Calculated properties

With r2SCAN, we obtain for Si4GeSn3 [Cm] (+1.2% biaxial strain in the (001) plane) an average volume per atom of 26.0 Å³/atom. With PBE, we obtain for CrW [Cmmm, orthorhombic] an average volume per atom of 14.1 Å³/atom.